DFT results

DFT (PBEsol) run on In5AlP6 (space group Cm) finished: calculated min. direct gap = 0.897 eV
DFT (PBEsol) run on orthorhombic LAO (space group No. 74), -1% isotropic strain within the (001) plane finished: unit-cell parameter a = 5.291 Å, lattice constant b = 7.472 Å, lattice parameter c = 5.399 Å, D_calc = 6.654 g/cm3, mean nearest-neighbour (NN) spacing = 2.005 Å, shortest La nearest-neighbour distance = 2.461 Å [measured: unstrained LaAlO3 (perovskite, R-3c): density = 6.532 g/cm³ (from unit-cell volume)]
SevenNet-0 (machine-learned potential) run on triclinic Zr7P4O8 (space group No. 2), uniaxial [010] strain of +1.5% finished: cell volume per atom = 17 Å^3/atom
HSE06@PBE run on cesium hexaiodostannate double perovskite, uniaxial [111] strain of -2.25% finished: calculated min. direct gap = 0.918 eV
HSEsol run on bismuth trichloride, isolated sheet, in the YCl3 lattice finished: calculated energy band gap = 4.4 eV
PET-OMat-S (machine-learned potential) run on rhombohedral Ni-W compound NiW (space group No. 166) finished: lowest q = 0 optical phonon frequency ν_opt (minus sign if imaginary) = 103.8 cm-1
PBE+D3(BJ) run on tetragonal bismuth chloride oxide (space group No. 129), uniaxial [110] strain of +4.5% finished: lowest q = 0 optical phonon frequency ν_opt (minus sign if imaginary) = 52.30 cm-1
DFT (PBE) run on Tm2FeGe3 (space group Pnma) finished: cell volume per atom = 19 Å^3/atom